First-principles data

Al5P2Sb3 (I-4m2), (100) surface, 8.3 Å film | HSE12s | ionization potential 5.27 eV